{"formula": "AgInSbS4", "sg": "No. 74", "xc": "MS-PBEl", "density of states within about 0.4 eV of the Fermi level [states/eV per atom]": 0.318}
{"formula": "FeInGaSe4", "sg": "No. 82", "xc": "PBEsol", "net moment [μB per atom]": 0.57}
{"formula": "CrMnAl2", "sg": "No. 99", "case": "(110) face, 4.1 Å film", "xc": "r2SCAN", "remark": "doubtful", "mean distance to the nearest neighbour [Å]": 2.499, "distance between the film's outermost nuclei [Å]": 2.961, "shortest distance between two atoms [Å]": 2.450}
{"formula": "TiTa8", "sg": "No. 139", "case": "(100) face, 4.9 Å film", "xc": "HSEsol", "remark": "doubtful", "density of states within about 0.2 eV of the Fermi level [states/eV per atom]": 0.692}
{"formula": "PaO2", "sg": "No. 225", "case": "(110) face, 7.6 Å film", "xc": "PBEsol", "work function [eV]": 2.24}
{"formula": "Pd3Al", "sg": "No. 140", "xc": "PET-OMat-S (machine-learned potential)", "energy of formation [eV per atom]": -0.65}
{"formula": "NbVB", "sg": "No. 139", "case": "(001) face, 6.5 Å film", "xc": "r2SCAN", "mean distance to the nearest neighbour [Å]": 2.364, "distance between the film's outermost nuclei [Å]": 4.401, "shortest distance between two atoms [Å]": 2.341}
{"formula": "Y2Ge3N4O3", "sg": "No. 113", "case": "(100) face, 3.9 Å film", "xc": "MACE-MPA-0 (machine-learned potential)", "surface energy [J/m²]": 1.69}
{"formula": "In5Sn3", "sg": "P4/mmm", "xc": "PBEsol", "energy of formation [eV per atom]": -0.01}
{"formula": "ordered Sc0.625Al0.375N", "sg": "No. 81", "case": "neutral V_Sc defect (site 2 of 4), 32-atom cell", "xc": "r2SCAN+D3(BJ)", "net spin moment of the cell [μB]": 1, "largest spin moment on one atom [μB]": 0.184}
{"formula": "Ti3MoSi4", "sg": "No. 36", "case": "(110) face, 11.7 Å film", "xc": "HSE06", "remark": "doubtful: it includes the strain energy of another functional's geometry", "surface energy [J/m²]": 2.21}
{"formula": "Pt3S2Se2Te2", "sg": "P3m1", "xc": "r2SCAN+rVV10", "lattice constant a [Å]": 3.783, "lattice constant c [Å]": 15.68}